DFT results

PET-OMat-S (machine-learned potential) run on RuGe (P63/mmc, no. 194), hexagonal wurtzite as starting point finished: ΔE (vs. P213 phase) = 511.1 meV/atom
GGA-PBEsol run on ordered SrHf0.5Ti0.5O3 (Amm2, no. 38), -3% strain applied along the [010] axis finished: energy difference ΔE with respect to the unstrained lattice = 9.148 meV/atom, uniaxial stress (tension positive) = -7.422 GPa